Calculated properties

compound  system  theory  remark  quadrupole coupling C_Q of ¹⁷O [MHz]  field-gradient asymmetry η
am-InGaZnO<sub>4</sub>  O atom (bonded to 2 In and 2 Zn at 1.91 to 2.28 Å), defect-free, quenched sample 6  DFT (r2SCAN)  such values missed their lab check; a learned potential made the glass  -2.74  0.61